Simulation summary

compound; space group; theory; result; lab value
HfLuO4Rb; P2/m; r²SCAN+rVV10; static dielectric constant κ 12.8; -
BiO3Rb2Tl; P213; r²SCAN+rVV10; atomic volume 23.3 Å3/atom; -
γ'-CMo; P63/mmc; r2SCAN; formation energy 0.07 eV/atom; CMo (phase not stated): formation enthalpy = -28.5 kJ/mol (298.15 K)
YThP2; R-3m; PBEsol, at 300 K with vibrations; PBEsol volume at 300 K including vibrational effects 23.40 Å3/atom; -